First-principles data

Crystal  Symmetry  Method  Result
YCuZn  Pnma  DFT-r2SCAN  resistivity times mean free path along worst axis 22.7 ×10⁻¹⁶ Ω m²
ScIr2Si2  P4/nmm  DFT-r2SCAN  resistivity times mean free path along worst axis 41.5 ×10⁻¹⁶ Ω m²
CeSnOS₂  No. 129  DFT-r2SCAN  resistivity times mean free path along worst axis 226 ×10⁻¹⁶ Ω m²; spin polarisation of current -54 %
Y₄ZrAs₅  No. 87  DFT-r2SCAN  resistivity times mean free path along worst axis 33.3 ×10⁻¹⁶ Ω m²
YCo₂NiGa₄  No. 166  DFT-r2SCAN  resistivity times mean free path along worst axis 50.9 ×10⁻¹⁶ Ω m²
Sc₅RuGa₂  No. 55  DFT-r2SCAN  resistivity times mean free path along worst axis 28.4 ×10⁻¹⁶ Ω m²
NbPdCu  No. 107  DFT-r2SCAN  resistivity times mean free path along worst axis 9.78 ×10⁻¹⁶ Ω m²
LaFeSi  No. 129  DFT-r2SCAN  resistivity times mean free path along worst axis 32.9 ×10⁻¹⁶ Ω m²
CrRu4Ga3  I4/mmm  DFT-r2SCAN  resistivity times mean free path along worst axis 13.2 ×10⁻¹⁶ Ω m²; spin polarisation of current -24 %
NbCuZnIn  Pmmm  DFT-r2SCAN  resistivity times mean free path along worst axis 18.4 ×10⁻¹⁶ Ω m²
NdRhZn  Pnma  DFT-r2SCAN  resistivity times mean free path along worst axis 37.9 ×10⁻¹⁶ Ω m²
Eu₂VO₄(CO₃)  No. 2  DFT-r2SCAN  resistivity times mean free path along worst axis 195 ×10⁻¹⁶ Ω m²; spin polarisation of current 100 %